α-cristobalite SiO2(101) with 4.9 single silanols per nm², band of the Mo-O stretch of O bonded to Mo and Si (mixed with the Si-O stretch of O bonded to Mo and Si; one mode per cell) at the reacting site before the step O-MoCl4* + NH3 → O-MoCl3(NH2)* + HCl (earlier: MoCl5 binds at O-H and loses Cl as HCl), 1.6 nm² cell | r²SCAN+rVV10 (remark: not checked against measurements) | integrated IR absorption intensity per cell, polarised along the surface normal 370 km/mol
rutile (titanium dioxide), Al–vacancy complex (Al_Ti–V_O), charge 0, spin 1/2, about C1 symmetry, nucleus: O with 3 Ti at 1.86 to 2.00 Å, 2.0 Å from the atom with the most spin | PBEsol on HSE06 geometries (remark: the sign means little, as η is near 1) | ¹⁷O CQ 0.81 MHz
dissociation step Al(CH3CH(CH2)CH3)Cl_ads → Al(CH3CH(CH2)CH3)_ads + Cl_ads at the Al/Ni-terminated (110) face of NiAl | harmonic transition-state theory on optB88-vdW//rev-vdW-DF2 (remark: the same calculation in rev-vdW-DF2 missed its lab check on barriers; no saddle was found on the path) | log10 of the forward rate constant in s⁻¹ at 200 °C 7.8 | log10 of the forward rate constant in s⁻¹ at 300 °C 8.8 | log10 of the forward rate constant in s⁻¹ at 400 °C 9.5 | log10 of the reverse rate constant in s⁻¹ at 300 °C, per site at unit coverages 13.1
scandium-doped wurtzite GaN (8.33% of cation sites), (0001) film, biaxial strain ε = -3%, one Ga44Sc4N48 quasirandom cell, no domain walls | DFT (PBEsol) (remark: not checked against measurements) | elastic tensor component C11 361 GPa | elastic tensor component C12 168 GPa | elastic tensor component C13 117 GPa | elastic tensor component C33 402 GPa | elastic tensor component C44 76 GPa
amorphous In-Ga-Zn oxide (In:Ga:Zn = 10:1:1), O atom (bonded to 3 In and 1 Ga; 3.53 Å from the defect) at interstitial H (charge -1; as H on metal; nearest metals In at 1.8 Å, In at 2.1 Å, In at 2.8 Å, In at 2.8 Å and In at 2.8 Å) | LAK on r²SCAN geometries (remark: such values missed their lab check; a learned potential made the glass; usually not the lowest form at this charge) | ¹⁷O quadrupolar coupling constant C_Q 2.15 MHz
GaN(0001), with OH on three in four of the top Ga atoms and H2O on the rest, reaction O-H* + Hf(NMe2)4 → O-Hf(NMe2)3* + HNMe2 (first ligand exchange), 1.05 nm² surface cell | r²SCAN+rVV10 (remark: not checked against measurements; includes a rearrangement after desorption; other bonds change too; the polar slab has an unscreened field) | E_des (product) -0.66 eV
3-layer stack of BN in Ab Ca Ab stacking, planes listed from the bottom, A/B/C for anions, doped via symmetric top and back gates, Fermi-Dirac smearing of 300 K, atomic coordinates frozen | rev-vdW-DF2 with spin-orbit coupling (remark: not checked against measurements) | fractional carrier population of layer 1 from the bottom at a p-type doping of 0.3×10¹³ cm⁻² 0.14 | fractional carrier population of layer 2 from the bottom at a p-type doping of 0.3×10¹³ cm⁻² 0.72 | fractional carrier population of layer 3 from the bottom at a p-type doping of 0.3×10¹³ cm⁻² 0.14
gas-phase electron-impact dissociative ionization MoO2HCl + e⁻ → Cl⁺ + MoO2H + 2e⁻ | r²SCAN-D4//ωB97X-D3(BJ) (remark: not checked against measurements) | thermochemical onset at 0 K 17.62 eV
amorphous oxide with a metal composition of In:Ga:Zn = 1:1:4, O atom (bonded to 1 Ga and 2 Zn at 1.83 to 1.99 Å), quenched sample no. 4, free of defects | HSE06 on r²SCAN geometries (remark: such values missed their lab check; a learned potential made the glass) | ¹⁷O quadrupolar coupling constant C_Q 5.72 MHz
SiHCl3 adsorbed on hydroxylated monoclinic ZrO2(-111), with 4.5 bridging OH per nm², coverage 0.75 per nm², reacted: split into SiHCl2 (on O and Zr) and Cl (on Zr), 1 Si-Cl bond opened | HSE06-D3//r²SCAN+rVV10 (remark: not checked against measurements; other products may be lower) | reaction energy for chemisorption from the gas, with reaction at the surface (negative = exothermic) -2.64 eV
0.25 ML O(hcp)/Ru(0001)-(2×2), surface Ru atom (bonded to 9 Ru, and to O of the adsorbate; 1.2 Å below the adsorbate-free surface's top heavy atom) beside intact adsorbed MeOH, θ = 0.99 nm⁻² | r²SCAN ΔSCF on r²SCAN+rVV10 geometries | Ru 3d5/2 core-electron binding energy (CEBE) from EF on a scale anchored to one measured line 279.70 eV | ΔBE(Ru 3d5/2) vs. the substrate peak -0.29 eV | Ru 3d5/2 core-level shift excluding final-state screening, relative to the same line of the substrate -0.26 eV | Ru 3d5/2 XPS shift due to final-state effects, measured from the substrate's own peak -0.03 eV
low-density amorphous InGaZnO4 (4.75 g/cm³), nearest metal to an H on metal at an O vacancy holding two H (charge +2) | r²SCAN ΔSCF (remark: not checked against measurements; a learned potential made the glass; without the cell's charged background, about 0.2 eV higher per unit of positive charge) | average Ga 2p binding energy shift for 6 sites occupied by Ga, with respect to the Ga average in the defect-free film 0.56 eV | Ga 2p binding energy minus its mean value in the defect-free film (minimum over 6 Ga sites) 0.09 eV | ΔBE(Ga 2p) relative to the Ga mean in the defect-free film (max of 6 Ga sites) 1.21 eV
amorphous Si3N4, surface groups: 4.3 NH2/nm² + 4.3 NH/nm², reaction N-H* + Mo(PhEt)2 → N-Mo(PhEt)(PhEt·H)* (Mo(PhEt)2 = bis(ethylbenzene)molybdenum), 1.16 nm² supercell | HSE06-D3(BJ)//r²SCAN+rVV10 (remark: not checked against measurements; a structure isn't fully relaxed; its edge-sharing tetrahedra may be unusually reactive; one patch of a glass that a learned potential made; the slab has a lower form) | ΔE_rxn (separated reactants → adsorbed products, surface annealed) 0.19 eV
MoO(CH3)Cl3* + H* → MoOCl3* + CH4* on Mo(321) | rev-vdW-DF2 (remark: this method missed its lab check; only an estimate, as no saddle converged; further bonds break past the saddle) | activation energy Ea (reference: reactants adsorbed separately) 0.88 eV
amorphous oxide with a metal composition of In:Ga:Zn = 1:3:2, O atom (bonded to 2 In, 1 Ga and 1 Zn; 3.94 Å from the defect) at interstitial H (charge +1; as a hydroxyl; nearest metals Zn at 2.4 Å, In at 2.5 Å, In at 2.8 Å, Ga at 2.9 Å and Zn at 2.9 Å) | r2SCAN meta-GGA (remark: such values missed their lab check; a learned potential made the glass) | ¹⁷O quadrupolar coupling constant C_Q -3.26 MHz | asymmetry ηQ of the quadrupole coupling tensor 0.88
gas-phase reaction Al(CH3CH(CH3)O)(CH3)2 + Si(NH2)4 → Al(NHSi(NH2)3)(CH3CH(CH3)O)(CH3) + CH4, second reactant: a molecular model of an amino group; surface modeled: silicon nitride | r²SCAN-D4//ωB97X-D3(BJ) (remark: not checked against measurements) | singlet TS enthalpy relative to isolated reactants (T = 298 K) -10.2 kJ mol⁻¹
isolated Co adatom at a close-packed step edge of Cu(100) | r²SCAN+rVV10 | first-neighbor distance to Cu at the foot of the step 2.39 Å | Bader atomic charge at the step foot 0.18 e | Hirshfeld local magnetic moment magnitude at the bottom of the step 2.08 μ_B
sublimation 1/2 Ti2(OiPr)6Cl2(s) → TiC9ClH21O3(g), molecular P43212 phase with a 4-formula-unit primitive cell | r²SCAN-D4//rev-vdW-DF2 (remark: the same calculation in rev-vdW-DF2 missed its lab check on differences between like compounds) | electronic energy change on sublimation (no vibrational terms) 107.8 kJ mol⁻¹ | enthalpy change on sublimation at 298 K 103.3 kJ mol⁻¹
gaseous NiH2, name: nickel dihydride | PBE0-D3(BJ)//ωB97X-D3(BJ) (remark: not checked against measurements) | first VDE of the corresponding monoanion 1.72 eV
rebonded SB steps on clean Si(001)-(2×1), reaction H2O(g) → OH* + H* (dissociative adsorption) at two neighbouring rebonded atoms at a step's foot (bare Si and bare Si), 4.73 nm² surface cell | r²SCAN+rVV10 (remark: the steps were kept buckled, though a level form with spins is lower in some methods) | TS distance between the O and Si atoms that become bonded 1.82 Å | TS distance between the H and Si atoms that become bonded 1.94 Å | TS bond length of the O–H bond that is cleaved 1.20 Å | lower bound on the TS imaginary frequency 1036 cm^-1
gaseous Co(dmp)3, dmp: 3-dimethylaminopropyl | PBE0-D3(BJ) (remark: a ground state's spin is unsure) | ΔEST (ET − ES) -19.8 kJ mol⁻¹
thermal ALD of RuSi on Ru/Si-terminated CsCl-type RuSi(110) from Ru(EtCp)2, then Si2H6, doses: 10 Pa for 2 s then 100 Pa for 10 s, with 5 s purges | a mean-field microkinetic model on rev-vdW-DF2 (worse than guessing on published processes) (remark: this model missed its lab check; growth from the precursor alone may be false; the model has no sink for the precursor's carbon, so any that stays limits growth; no growth of RuSi, with solid SiC favoured; that may be false, as this functional puts deposition too far uphill) | net areal density of Ru atoms added per cycle at 400 °C 0.00 atoms/nm² | net areal density of Si atoms added per cycle at 400 °C 0.00 atoms/nm²
the reaction SiN(CH3)2* + H* → HN(CH3)2* + Si* on Si/Ti-terminated C54-TiSi2(131) (axes a < b < c) | r²SCAN+rVV10//rev-vdW-DF2 (remark: not checked against measurements) | energy of reaction with all species adsorbed separately -0.22 eV
beta-gallium oxide (#12), Al–O complex (Al_Ga–O_i), charge -1, spin 1/2, on the Ga site with 6 O at a mean 2.00 Å, about C1 symmetry, nucleus: Ga with 5 O at 1.87 to 2.00 Å, 2.0 Å from the atom with the most spin | DD-PBE0 on HSE06 geometries (remark: this charge is never the stable one) | e²qQ/h for ⁶⁹Ga -17.7 MHz | spin density integrated over the atom's Voronoi cell -0.009 electrons
isolated Sb atom on a single WS2 layer, before reaction with the surface | r²SCAN+rVV10 (remark: this method missed its lab check) | adatom binding energy Eb, free-atom reference (positive = bound) 0.23 eV
Al3Ir (#194), substitutional O (O_Al) in the off-centre configuration, Al site, Wyckoff 2b | PBEsol + defect scattering theory (remark: not checked against measurements; the lattice has imaginary phonons in one or more functionals) | average residual resistivity per at.% over crystal directions, dilute limit 68.9 μΩ cm per at.%
baddeleyite-type hafnium oxide, F–F complex (F_O–F_i), charge +1, spin 1/2, on the O site with 3 Hf at a mean 2.08 Å, about C1 symmetry, nucleus: F with 1 O at 2.13 Å, 3 Hf at 2.22 to 2.47 Å and 1 F at 2.29 Å, part of the defect, 2.13 Å from the atom with the most spin | HSE06 hybrid DFT (remark: a lower, rearranged state exists) | spin density integrated over the atom's Voronoi cell 0.076 electrons | Ns↑ − Ns↓ in the atom's PAW sphere 0.004 electrons | p-projected spin magnetization within the atom's PAW sphere 0.070 electrons
SO2 adsorbed on bare Co(0001), coverage 1.19 per nm², intact | vdW-DF2 (remark: the same calculation in r2SCAN+rVV10 missed its lab check) | ΔE_ads (negative means binding) -1.08 eV
the 180° domain wall on (010) in polar orthorhombic (Pca21) Zr0.929Ti0.071O2, with the tetragonal pattern reversed and the polar layers in register, which is locally Pbca, one random arrangement of 168 sites | HSE06 on r²SCAN+rVV10 geometries (remark: not checked against measurements) | DW energy 11 mJ/m² | mean barrier for the wall to move one step, held flat (with oxygen crossing the cation plane) 226 mJ/m²
gas-phase dissociation dmamp → (CH3)2NCH2C(O)CH3 + CH3, parent molecule: 1-dimethylamino-2-methyl-2-propoxyl radical | ωB97M-V//ωB97X-D3(BJ) (remark: not checked against measurements) | energy required to break the bond at T = 0 K 0.18 eV
the aqueous conversion of [Ru(C7H4O3)(H2O)4]⁺ (octahedral, doublet, ligand bound by 1 carboxyl O and 1 phenolic O) to [Ru(C7H5O3)(OH)(H2O)4]⁺ (octahedral, doublet, ligand bound by 1 carboxyl O, protonated at phenolic O), balanced by liquid water; ligand, in any protonation state: salicylate | ωB97M-V/SMD//B3LYP-D4 with 12 explicit outer waters and a learned potential's vibrations (remark: not checked against measurements; unsure by about 10 kJ/mol) | ΔG°(25 °C) 2.0 kJ mol⁻¹
H-covered Ge(111) surface, band of the symmetric As-H stretch of AsH2 bonded to Ge (one mode per cell) at the reacting site after the step AsH3(g) + H* → AsH2* + H2(g) (at a surface Ge atom), cell area 1.2 nm² | rev-vdW-DF2 (remark: the product may have lower forms) | harmonic wavenumber 2060 cm^-1